PET-MAD-S 1.6 (machine-learned potential) run on α-quartz silicon(IV) oxide(0001) surface in P3₁21, film 5.5 angstroms in thickness finished: γ_surf = 2.54 J/m2 [measured: SiO2 (quartz, P3121): mean surface energy 0.78 J/m² (powder)]
PBE run on Ca-Mn-Bi compound CaMnBi₂ in P4/nmm, (1 0 0) slab, film 9.0 angstroms in thickness (remark: not the ground state; doubtful: it includes the strain energy of another functional's geometry) finished: γ_surf = 0.52 J/m2
SevenNet-0 (machine-learned potential) run on Ti3TaNi2Al6 in P2/m, (100) surface, 20.2 Å film finished: γ_surf = 1.43 J/m2
PBEsol run on barium platinum antimonide (BaPtSb) in P-6m2, (11-20) slab, film 4.5 angstroms in thickness finished: γ_surf = 0.67 J/m2
LDA+U run on 2H-CuInO2 in P63/mmc, (11-20) surface, 5.0 Å film (remark: doubtful: it includes the strain energy of another functional's geometry) finished: γ_surf = 1.30 J/m2
MACE-MPA-0 (machine-learned potential) run on zirconium disulphide(0 1 0) surface in P2₁/c, film 6.3 angstroms in thickness finished: γ_surf = 0.83 J/m2
PBE run on bcc Fe in Im-3m, (001) surface, 9.8 Å film (remark: doubtful: it includes the strain energy of another functional's geometry) finished: γ_surf = 2.77 J/m2 [measured: Fe (δ, Im-3m): mean surface energy 1.91 J/m² (at melting point, in argon, zero creep)]
r²SCAN run on orthorhombic platinum monosilicide(0 1 0) surface in Pnma, film 9.0 angstroms in thickness (remark: doubtful: it includes the strain energy of another functional's geometry) finished: γ_surf = 1.58 J/m2
LDA run on rock-salt lithium chloride(0 0 1) surface in Fm-3m, film 10.1 angstroms in thickness finished: γ_surf = 0.26 J/m2
PBEsol run on Ru-Ir compound RuIr in P-6m2, (11-20) slab, film 6.8 angstroms in thickness finished: γ_surf = 3.72 J/m2
PET-MAD-S 1.6 (machine-learned potential) run on ordered Ta₀.₅Nb₀.₅C(11-20) surface in P-6m2, film 7.5 angstroms in thickness finished: γ_surf = 2.87 J/m2
PET-OMat-S (machine-learned potential) run on titanium tantalum carbide (TiTaC₂) in P4/mmm, (1 1 0) slab, film 8.8 angstroms in thickness finished: γ_surf = 1.37 J/m2
r²SCAN run on CrAu4 in I4/m, (110) surface, 13.9 Å film (remark: doubtful: it includes the strain energy of another functional's geometry) finished: γ_surf = 1.16 J/m2
LDA run on Hf-Ti-Fe compound HfTi₂Fe in P4/mmm, (1 1 0) slab, film 4.2 angstroms in thickness (remark: doubtful) finished: γ_surf = 1.99 J/m2
MACE-MPA-0 (machine-learned potential) run on tantalum vanadium hydride (TaVH) in Cm, (0 1 0) slab, film 4.8 angstroms in thickness finished: γ_surf = 2.45 J/m2
PET-OMat-S (machine-learned potential) run on magnesium nickel silver germanide (MgNi₂AgGe₂) in Pmn2₁, (1 0 0) slab, film 6.1 angstroms in thickness finished: γ_surf = 1.00 J/m2